Computed values

Cu3 Mg1 Pt4 (space group Pmma); r²SCAN; ε2^inter(3 eV) 12; ε2^inter(5 eV) 5.6
Cd1 Fr1 Na1 Se2 (space group I-4m2); r2SCAN+rVV10 shifted to the HSE06 gap; calculated E_onset − Eg 0.11 eV; photon energy at which the direct absorption coefficient reaches 10 μm⁻¹ 3.34 eV; 589 nm absorption coefficient due to k-conserving transitions 0.33 per μm; maximum theoretical PV efficiency for a 0.5-micrometer-thick absorber (direct absorption only) 18.2 %
La1 Zn1 (space group Cmcm); r²SCAN; bandwidth of hyperbolic dispersion 0.00 eV; mean ε2 over 800–2500 nm (interband only, no Drude term) 43
Fe4 Mg1 V1 (space group F-43m); r²SCAN; magnetic polarization J 1.01 T; degree of spin polarisation at the Fermi energy -1 %
Ga1 Mn1 Rh1 Ru1 (space group F-43m); r²SCAN; shear modulus μ 113 GPa; Young's modulus E 288 GPa; Poisson coefficient 0.27; crystal density 10.1 g/cm3; bulk modulus B 211 GPa; universal anisotropy 0.35
Ho2SbO2 (space group I4/mmm); r²SCAN; optical dielectric constant (real part, 633 nm) 0.16; ε2 at 633 nm 0.40
Rb4InI5 (space group I4); r2SCAN+rVV10; DOS effective mass md* of the conduction band 4.7 m_0; effective density of states for electrons at room temperature 2.6e+20 cm^-3; energy distance from the lowest conduction band to the next 0.47 eV; hole effective mass 1.1 m_0; m*_DOS,h 4.0 m_0; valence band effective density of states Nv at room temperature 2e+20 cm^-3
Y2IrAl4Ge2 (space group I4/mmm); r²SCAN; optical dielectric constant (real part, 633 nm) 5.8; ε2 at 633 nm 14
Mn1 Rh1 Si1 Ti1 (space group F-43m); r²SCAN; DOS effective mass md* of the conduction band 2.1 m_0; effective density of states for electrons at room temperature 7.7e+19 cm^-3; energy distance from the lowest conduction band to the next 0.00 eV; hole effective mass 0.51 m_0; m*_DOS,h 0.99 m_0; valence band effective density of states Nv at room temperature 2.5e+19 cm^-3
Ba1 Ge2 Zn3 (space group C2/m); r²SCAN; ħω_p 2.99 eV; root mean square (RMS) electron velocity on the Fermi surface 6.18 ×10⁵ m/s; product of resistivity and mean free path 36.2 ×10⁻¹⁶ Ω m²; smallest principal plasma frequency 2.19 eV; largest principal value of ωp 3.33 eV; resistivity scaling figure of merit ρλ for the best axis 28.9 ×10⁻¹⁶ Ω m²
Cu2 Hf1 In2 Rh2 Zr1 (space group P-4m2); r²SCAN; formation energy -0.5 eV atom⁻¹
Co1 Cu2 Sc2 (space group I4/mmm); r²SCAN; magnetic polarization J 0.050 T; degree of spin polarisation at the Fermi energy 16 %